{"formula": "hydroxylated α-cristobalite SiO₂(101) (single silanols, 4.9 OH/nm²)", "case": "band of the Si-O stretch of OH bonded to Si (mixed with the motion of the slab's own bonds; the higher in wavenumber of 2 such; one mode per cell) at the reacting site after the step O-HfCl3* + H2O2 → O-HfCl2(OOH)* + HCl (earlier: HfCl4 binds at O-H and loses Cl as HCl), computational cell 1.6 nm² in area", "xc": "rev-vdW-DF2", "remark": "such values missed their lab check in r2SCAN+rVV10; the product may have lower forms", "harmonic wavenumber [cm^-1]": 960}